First-principles data

Compound & System & Method & Remark & Result \\
\hline
TiCl$_{4}$(ads) on bare α-phase MoO$_{3}$(010) & molecular adsorption, coverage 0.77 nm⁻² & r2SCAN+rVV10 & - & energy cost of deforming the surface to its adsorbed geometry 0.01 eV; deformation energy of the adsorbate 0.02 eV; interaction energy between the deformed adsorbate and the deformed surface -0.41 eV; adsorption energy contribution from nonlocal vdW correlation -0.30 eV; ΔZPE of adsorption 0.01 eV; ω$_{max}$ of the adsorbate (harmonic) 500 1/cm \\
MoOCl4 adsorbed on TiN(111), with a full layer of O in the places of the next N & coverage 1.08 per nm², intact & r2SCAN+rVV10 & an idealized termination; a bond of the surface opens & energy cost of deforming the surface to its adsorbed geometry 1.84 eV; deformation energy of the adsorbate 0.39 eV; interaction energy between the deformed adsorbate and the deformed surface -4.17 eV; adsorption energy contribution from nonlocal vdW correlation -0.36 eV; ΔZPE of adsorption 0.02 eV; ω$_{max}$ of the adsorbate (harmonic) 1065 1/cm \\
dicobalt hexacarbonyl tert-butylacetylene adsorbed on dried amorphous SiO2, with strained, exposed Si and 1.4 free OH per nm² & molecular adsorption, coverage 0.69 nm⁻² & r2SCAN+rVV10 & one small patch, and a learned potential made the glass; the surface is metastable, as it has a lower form & energy cost of deforming the surface to its adsorbed geometry 0.03 eV; deformation energy of the adsorbate 0.02 eV; interaction energy between the deformed adsorbate and the deformed surface -0.90 eV; adsorption energy contribution from nonlocal vdW correlation -0.59 eV \\
Al(NMe2)3 adsorbed on bare Ru(0001) & molecular adsorption, coverage 0.99 nm⁻² & r2SCAN+rVV10 & - & energy cost of deforming the surface to its adsorbed geometry 0.41 eV; deformation energy of the adsorbate 1.52 eV; interaction energy between the deformed adsorbate and the deformed surface -5.70 eV; adsorption energy contribution from nonlocal vdW correlation -1.24 eV \\
Cu(111) with adsorbed C$_{2}$F$_{6}$ and no other surface species or termination layer & molecular adsorption, coverage 1.14 nm⁻² & r2SCAN+rVV10 & - & energy cost of deforming the surface to its adsorbed geometry 0.00 eV; deformation energy of the adsorbate 0.00 eV; interaction energy between the deformed adsorbate and the deformed surface -0.27 eV; adsorption energy contribution from nonlocal vdW correlation -0.22 eV \\
bis(N,N'-diisopropylacetamidinato)magnesium adsorbed on hydroxylated α-Al2O3(0001), with 15.3 bridging OH per nm² & coverage 0.73 per nm², intact & r2SCAN+rVV10 & - & energy cost of deforming the surface to its adsorbed geometry 0.30 eV; deformation energy of the adsorbate 1.43 eV; interaction energy between the deformed adsorbate and the deformed surface -3.30 eV; adsorption energy contribution from nonlocal vdW correlation -1.26 eV \\
CH4 adsorbed on bare Cu2O(111) & coverage 0.81 per nm², intact & r2SCAN+rVV10 & distant slab atoms move, so it may depend on the cell's size; the surface is metastable, as it has a lower form & energy cost of deforming the surface to its adsorbed geometry 0.23 eV; deformation energy of the adsorbate 0.06 eV; interaction energy between the deformed adsorbate and the deformed surface -0.62 eV; adsorption energy contribution from nonlocal vdW correlation -0.14 eV; ΔZPE of adsorption 0.02 eV; ω$_{max}$ of the adsorbate (harmonic) 3173 1/cm \\
H$_{2}$O$_{2}$/OH:4H-SiC(0001), with each top-layer Si bonded to a single OH & molecular adsorption, coverage 1.02 nm⁻² & r2SCAN+rVV10 & an idealized termination & energy cost of deforming the surface to its adsorbed geometry 0.27 eV; deformation energy of the adsorbate 0.09 eV; interaction energy between the deformed adsorbate and the deformed surface -0.93 eV; adsorption energy contribution from nonlocal vdW correlation -0.14 eV; ΔZPE of adsorption 0.09 eV; ω$_{max}$ of the adsorbate (harmonic) 3524 1/cm \\
NH3 adsorbed on amorphous HfO2 with 6.7 F per nm² & coverage 0.84 per nm², intact & r2SCAN+rVV10 & one small patch, and a learned potential made the glass; the surface is metastable, as it has a lower form; a bond of the surface opens & energy cost of deforming the surface to its adsorbed geometry 0.26 eV; deformation energy of the adsorbate 0.01 eV; interaction energy between the deformed adsorbate and the deformed surface -1.90 eV; adsorption energy contribution from nonlocal vdW correlation -0.12 eV; ΔZPE of adsorption 0.13 eV; ω$_{max}$ of the adsorbate (harmonic) 3571 1/cm \\
OH on the Si(100)-(2×1):F surface, one F on every dimer atom & molecular adsorption, coverage 0.85 nm⁻² & r2SCAN+rVV10 & at best metastable, as a reacted form is lower in r2SCAN+rVV10; a bond of the surface opens & energy cost of deforming the surface to its adsorbed geometry 2.88 eV; deformation energy of the adsorbate 0.01 eV; interaction energy between the deformed adsorbate and the deformed surface -5.96 eV; adsorption energy contribution from nonlocal vdW correlation -0.12 eV; ΔZPE of adsorption 0.14 eV; ω$_{max}$ of the adsorbate (harmonic) 3818 1/cm \\
SiMe3(NMe2) adsorbed on fluorinated rutile TiO2(110), with 5.2 terminal F and 5.2 bridging F per nm² & molecular adsorption, coverage 0.87 nm⁻² & r2SCAN+rVV10 & the gap nearly closes, so it's sensitive to the cell and method; the surface is metastable, as it has a lower form & energy cost of deforming the surface to its adsorbed geometry 0.25 eV; deformation energy of the adsorbate 0.24 eV; interaction energy between the deformed adsorbate and the deformed surface -1.48 eV; adsorption energy contribution from nonlocal vdW correlation -0.45 eV \\
adsorption of SiCl$_{4}$ on fluorinated wurtzite ZnO(0001) carrying 5.6 bridging F per square nanometre & molecular adsorption, coverage 0.92 nm⁻² & r2SCAN+rVV10 & the slab has an unscreened polarization field; at best metastable, as a reacted form is lower in r2SCAN+rVV10; a bond of the surface opens & energy cost of deforming the surface to its adsorbed geometry 1.68 eV; deformation energy of the adsorbate 2.50 eV; interaction energy between the deformed adsorbate and the deformed surface -5.62 eV; adsorption energy contribution from nonlocal vdW correlation -0.50 eV; ΔZPE of adsorption 0.03 eV; ω$_{max}$ of the adsorbate (harmonic) 792 1/cm \\
Si$_{2}$Cl$_{6}$ on Si$_{0.5}$Ge$_{0.5}$(100)-(2×1):Cl, one Cl on every dimer atom & molecular adsorption, coverage 0.82 nm⁻² & r2SCAN+rVV10 & one random arrangement of the alloy & energy cost of deforming the surface to its adsorbed geometry 0.01 eV; deformation energy of the adsorbate 0.08 eV; interaction energy between the deformed adsorbate and the deformed surface -0.50 eV; adsorption energy contribution from nonlocal vdW correlation -0.37 eV \\
HCl adsorbed on β-Si3N4(0001) with 6.0 Si-H and 6.0 NH per nm² & coverage 0.67 per nm², intact & r2SCAN+rVV10 & - & energy cost of deforming the surface to its adsorbed geometry 0.03 eV; deformation energy of the adsorbate 0.04 eV; interaction energy between the deformed adsorbate and the deformed surface -0.41 eV; adsorption energy contribution from nonlocal vdW correlation -0.09 eV; ΔZPE of adsorption 0.05 eV; ω$_{max}$ of the adsorbate (harmonic) 2275 1/cm \\
BH$_{3}$ on the hydroxylated (-111) facet of monoclinic-phase ZrO$_{2}$ bearing 4.5 bridging OH nm⁻² & molecular adsorption, coverage 0.75 nm⁻² & r2SCAN+rVV10 & a bond of the surface opens & energy cost of deforming the surface to its adsorbed geometry 0.42 eV; deformation energy of the adsorbate 1.18 eV; interaction energy between the deformed adsorbate and the deformed surface -3.83 eV; adsorption energy contribution from nonlocal vdW correlation -0.21 eV; ΔZPE of adsorption 0.16 eV; ω$_{max}$ of the adsorbate (harmonic) 2447 1/cm \\